DFT results

Compound, Space group, Case, Functional, Remark, "Adsorption energy per N atom (against ½ N2, negative if bound, without zero-point energy) [eV]"
PtAl, P213, "free-standing 0.73 nm thick (100) film, 6 atomic layers, both faces Al/Pt-terminated and cut 0.92 Å above the next Al/Pt layer, with 4.2 N atoms/nm² adsorbed in an ordered layer on the top face", r2SCAN, not checked against measurements; the adsorbed layer is unstable against desorbing as molecules, 0.67